Simulation summary

crystal  case  theory  remark  workfunction [eV]
Pt<sub>3</sub>Se<sub>4</sub>Te<sub>2</sub>  2D form, +1% biaxial strain in its plane  AM05  doubtful  4.76
HfTaS2Te2  two-dimensional (2D) nanosheet  GGA-PBEsol  -  4.59
Ga2Te2S  sheet  r2SCAN meta-GGA  -  5.24
vanadium trichloride  2D form  revTPSS  not the ground state  6.07
TiSnS<sub>2</sub>Se<sub>2</sub>  2D form  GGA-PBE  doubtful  6.03
TaSnS<sub>4</sub>  2D form  GGA-PBEsol  -  5.65
CuO  sheet, on the lattice of SnO  GGA-PBE  -  4.00
NbWTe4  two-dimensional (2D) nanosheet  GGA-PBE  -  4.93